DFT results

At the r2SCAN molecular dynamics level, the recoil ejection of Si2HF3 from the surface of (111)-oriented Si slab with one Si-H bond per top atom, to which 2.6 HF per nm² is then added (single trajectory, recoil energy 15.97 eV, whole Si<sub>2</sub>HF<sub>3</sub> group kicked along the outward surface normal, 2 Si–Si bonds to the surface, group's Si atom 2.96 Å below the topmost atom, 1.15 nm² cell, 0 K) shows an increase in potential energy at t = 80.8 fs of 7.42 eV.
According to r2SCAN molecular dynamics, one impact of a neutral 50 eV Ar atom on bare Mo(110) surface (incident axis tilted 55° from the surface normal, two top-layer Mo atoms 1.26 and 1.00 Å off axis, slab T = 0 K, depth from the top host atom (+ below, − above)) (remark: one trajectory, not a mean) has an increase in potential energy at t = 0.8 fs of -0.03 eV, an increase in potential energy at t = 5 fs of -0.02 eV, an increase in potential energy at t = 9.2 fs of -0.01 eV, an increase in potential energy at t = 13.4 fs of 0.09 eV, an increase in potential energy at t = 17.6 fs of 0.41 eV and an increase in potential energy at t = 21.8 fs of 1.03 eV.
According to r2SCAN molecular dynamics, the recoil ejection of AlCl2 from the surface of (111)-oriented aluminum with 10.9 × 10¹⁴ chlorine atoms/cm² added to its bare surface (single trajectory, recoil energy 3.154 eV, whole AlCl2 group kicked along the outward surface normal, 2 Al–Cl bonds to the surface, group's Al atom 1.96 Å below the topmost atom, 0.83 nm² cell, 0 K) has an increase in potential energy at t = 666.4 fs of 2.03 eV.